First-principles data

[HSE06] Ag4Ba4Si2Te9 (Pbam): computed lowest direct bandgap = 1.39 eV, computed band gap in the presence of spin-orbit coupling = 0.95 eV
[Boltzmann equation in PET-MAD, on a structure that the potential relaxed and DFT didn't] ordered CdSe0.5S0.5 (R3m), temperature: 300: mean lattice thermal conductivity κL at 300 K (BTE, machine learning potential) = 7.38 W/m·K, maximum directional lattice thermal conductivity κ_lat at T = 300 K (BTE with MLIP force constants) = 7.59 W/m·K, lattice thermal conductivity along the least conductive direction at 300 K (BTE, machine-learned potential) = 7.28 W/m·K, ratio of maximum to minimum directional lattice thermal conductivity at 300 K from the Boltzmann transport equation with a machine learning interatomic potential = 1.04, directionally averaged lattice thermal conductivity κL of the isotopically pure crystal at 300 K from the phonon BTE with an ML potential = 7.56 W/m·K, average phonon linewidth-to-frequency ratio at 300 K from the Boltzmann transport equation with a machine-learned interatomic potential = 2.33 %
[r2SCAN+DMFT at 600 K with a fixed double counting, paramagnetic, from the conductivity under 0.5 eV] Fe4MnSi3 (Im-3m), double counting: fixed, bands: r2scan, kelvin: 600, wavelength: 5000: DMFT plasma frequency from the optical conductivity below 0.5 eV = 2.30 eV
[r2SCAN] rhombohedral holmium oxyfluoride (remark: 4f moments left out): net magnetization = 0.00 μB/atom